With r2SCAN ΔSCF, we obtain for a complex of fluorine incorporated on the oxygen sublattice and germanium incorporated on the yttrium sublattice in bixbyite yttria (charge 0, on the Y site with 6 O at 2.28 Å, atom: Y with 5 O at 2.23 to 2.32 Å and 1 F at 2.25 Å, 2.2 Å from the defect) (remark: such values missed their lab check, which had only other elements) an Y 3d core-level shift relative to the same site in the perfect crystal of 0.23 eV, an Y 3d core-level binding energy shift relative to the average over Y sites in the perfect crystal of 0.20 eV, an Y 3d initial-state CLS vs. the equivalent site in defect-free bulk of 0.19 eV and a final-state relaxation contribution to the Y 3d BE shift from the perfect-lattice value at the same site of 0.04 eV. With r2SCAN ΔSCF, we obtain for Nb on Hf's site next to Y on Hf's site in monoclinic HfO2 (space group P21/c) (charge 0, atom: Y with 7 O at 2.15 to 2.33 Å, part of the defect) (remark: such values missed their lab check, which had only other elements) an Y 3d core-level shift with respect to Y_Hf in the -1 charge state of 0.34 eV, an initial-state contribution to the Y 3d core-level shift relative to substitutional Y on the Hf site in charge state -1 of 0.35 eV and a core-hole screening contribution to the Y 3d binding-energy shift with respect to substitutional Y_Hf with charge -1 of -0.01 eV.